Simulation summary

When the (Mg(Zn)–V(Ga)) defect complex in InGaZnO₄ (IGZO) (P2/m) (Ga and Zn ordered in rows, charge -3, atom: O with 1 Ga at 1.86 Å, 1 Mg at 1.96 Å, 1 Zn at 1.96 Å and 1 In at 2.42 Å, 2.0 Å from the defect) is calculated with PBEsol ΔSCF on r²SCAN geometries (remark: such values missed their lab check), the O 1s BE shift referenced to the same crystallographic site in the pristine host is -1.63 eV and the O 1s core-level shift with respect to the site-averaged pristine bulk value is -1.53 eV.